## Fm-3m BaO(100) on P4/nmm NaMgAs(101), fit 2
r2SCAN+rVV10 with HSE06 band edges results
E$_{v}$(BaO) - E$_{v}$(NaMgAs): -1.78 eV
E$_{c}$(BaO) - E$_{c}$(NaMgAs): -0.307 eV

## Sr$_{2}$TiO$_{4}$(001) [I4/mmm] with a SrTiN$_{2}$(001) [P4/nmm] overlayer, lattice match 2
r2SCAN+rVV10 with HSE06 band edges results
E$_{v}$(SrTiN$_{2}$) - E$_{v}$(Sr$_{2}$TiO$_{4}$): 1.94 eV
E$_{c}$(SrTiN$_{2}$) - E$_{c}$(Sr$_{2}$TiO$_{4}$): 0.318 eV

## Cmc21 K2S3(110) on P42/mnm TiO2(100)
r2SCAN+rVV10 with HSE06 band edges results
E$_{v}$(K$_{2}$S$_{3}$) - E$_{v}$(TiO$_{2}$): 2.09 eV
E$_{c}$(K$_{2}$S$_{3}$) - E$_{c}$(TiO$_{2}$): 1.08 eV

## P-4m2 Si3Ge(210) [diamond structure (310)] on P-3m1 CaMg2As2(10-11)
r2SCAN+rVV10 with HSE06 band edges results
E$_{v}$(Si$_{3}$Ge) - E$_{v}$(CaMg$_{2}$As$_{2}$): 0.528 eV
E$_{c}$(Si$_{3}$Ge) - E$_{c}$(CaMg$_{2}$As$_{2}$): -0.490 eV

## R-3m RbLaO2(10-14) on P63mc ZnO(11-20)
r2SCAN+rVV10 with HSE06 band edges results
E$_{v}$(RbLaO$_{2}$) - E$_{v}$(ZnO): -0.526 eV
E$_{c}$(RbLaO$_{2}$) - E$_{c}$(ZnO): 1.70 eV

## SnS(100) [Pnma] with an InI(001) [Cmcm] overlayer
r2SCAN+rVV10 with HSE06 band edges results
E$_{v}$(InI) - E$_{v}$(SnS): 0.0387 eV
E$_{c}$(InI) - E$_{c}$(SnS): 0.226 eV

## BN(110) [F-43m] with a SiO$_{2}$(001) [P4$_{3}$2$_{1}$2] overlayer
r2SCAN+rVV10 with HSE06 band edges results
E$_{v}$(SiO$_{2}$) - E$_{v}$(BN): -0.955 eV
E$_{c}$(SiO$_{2}$) - E$_{c}$(BN): 0.844 eV

## ZrO$_{2}$(110) [Pca2$_{1}$] with a PbS(110) [Fm-3m] overlayer
r2SCAN+rVV10 with HSE06 band edges results
E$_{v}$(PbS) - E$_{v}$(ZrO$_{2}$): 2.87 eV
E$_{c}$(PbS) - E$_{c}$(ZrO$_{2}$): -2.19 eV